First-principles data

Within r²SCAN+rVV10, the band of the bend of OH bonded to Si (one mode per cell) at the reacting site after the step O-HfCl3* + MeOH → O-HfCl2(OMe)* + HCl (earlier: HfCl4 binds at O-H and loses Cl as HCl) on α-cristobalite SiO2(101) with a single-silanol density of 4.9 nm⁻² (1.6 nm² cell) (remark: such values missed their lab check in r2SCAN+rVV10; the product may have lower forms) is found to have a harmonic wavenumber of 1042 cm-1 and a harmonic wavenumber with D in place of H of 782 cm-1.